When an O atom (bonded to 2 In, 1 Ga and 1 Zn; 3.26 Å from the defect) at interstitial H (charge -1; as a hydroxyl; nearest metals Zn at 2.2 Å, Ga at 2.2 Å, Ga at 2.6 Å, Zn at 2.8 Å and In at 3.1 Å) in InGaZnO4 (amorphous) is calculated with LAK on r2SCAN geometries (remark: such values missed their lab check; a learned potential made the glass; metals trap two of the electrons, and in HSE06 such forms are almost never as stable as charge +1; includes a lasting rearrangement of the glass), the ¹⁷O quadrupole coupling C_Q (eQV_zz/h) is -3.08 MHz.